Simulation summary

PET-OMAD-S (machine-learned potential) predicts that Sr<sub>2</sub>Cu<sub>2</sub>Ag in Immm has a polycrystalline shear modulus in the Voigt-Reuss-Hill approximation of 22.96 GPa, a VRH Young's modulus of 58.54 GPa, a Hill-averaged Poisson ratio of 0.275, a longitudinal sound velocity v<sub>l</sub> (polycrystalline) of 3.542 km s⁻¹, a transverse acoustic velocity v<sub>T</sub> in polycrystalline form of 1.973 km s⁻¹ and an elastic Debye temperature θ<sub>D</sub> of 229.7 K.